Al4Ga2Sb5P (space group P3m1, trigonal) by r2SCAN → energy of formation -0.3 eV per atom
NbTaSe (space group Imma, orthorhombic) by rVV10 → energy of formation -0.4 eV per atom
AlGaCa (space group P63/mmc, hexagonal) by AM05 (remark: doubtful: it includes the strain energy of another functional's geometry) → energy of formation -0.4 eV per atom
PtCoMnMg (space group F-43m, cubic) by HSE06 → energy of formation -0.5 eV per atom
VZr2Ge6 (space group C222, orthorhombic) by PET-OMat-S (machine-learned potential) → energy of formation -0.4 eV per atom
Ta5VPt2 (space group P-4m2), spins ferromagnetic by LDA (remark: doubtful: it includes the strain energy of another functional's geometry) → energy of formation -0.4 eV per atom
Ir4Fe3Si (space group I4/mmm, tetragonal) by r2SCAN (remark: not the ground state; doubtful: it relaxed to a cell whose proportions differ from the given one's by over 8%) → energy of formation -0.3 eV per atom
TaMoCo2 (space group P21/m) by PBEsol → energy of formation -0.1 eV per atom
In4HgSb4Te (space group R3m, rhombohedral) by HSE06 (remark: doubtful: it includes the strain energy of another functional's geometry) → energy of formation -0.2 eV per atom
Co6Ru (space group C2/m, monoclinic) by BEEF-vdW (remark: doubtful: it includes the strain energy of another functional's geometry) → energy of formation 0.1 eV per atom
WZr2Si2 (space group P4/mbm, tetragonal) by r2SCAN → energy of formation -0.8 eV per atom
ZrHf2GeO8 (space group Cmmm, orthorhombic) by HSE06 (remark: doubtful: it includes the strain energy of another functional's geometry) → energy of formation -3.1 eV per atom
HgAg2SiS2Te2 (space group Aem2, orthorhombic) by WC (remark: doubtful: it includes the strain energy of another functional's geometry) → energy of formation -0.2 eV per atom
ZnFe4Ti (space group F-43m, cubic) by mBEEF (remark: doubtful: it includes the strain energy of another functional's geometry) → energy of formation -0.1 eV per atom
ZrGe (space group Pnma, orthorhombic) by PBEsol → energy of formation -0.9 eV per atom
CSe2 (space group Pbcn, orthorhombic) by LAK (remark: doubtful: it includes the strain energy of another functional's geometry) → energy of formation 0.6 eV per atom
La4GeZrO10 (space group Amm2, orthorhombic) by r2SCAN → energy of formation -3.3 eV per atom
Zn3Cd3TeS3Se2 (space group Cm, monoclinic) by r2SCAN+D3(BJ) (remark: doubtful: it includes the strain energy of another functional's geometry) → energy of formation -0.8 eV per atom
Hf2Ir (space group I4/mcm) by r2SCAN+rVV10 (remark: doubtful: it includes the strain energy of another functional's geometry) → energy of formation -0.8 eV per atom
ScY3S4 (space group Pm-3m, cubic) by r2SCAN → energy of formation -2.2 eV per atom
Co4V3TiGe4 (space group Pm, monoclinic) by HSE06 → energy of formation -0.2 eV per atom
Al4NiLa2Ge2 (space group I4/mmm, tetragonal) by PBEsol → energy of formation -0.6 eV per atom
CuTmGe (space group P63mc, hexagonal) by PBEsol → energy of formation -0.6 eV per atom
AlGaO3 (space group P2/m, monoclinic) by r2SCAN → energy of formation -2.6 eV per atom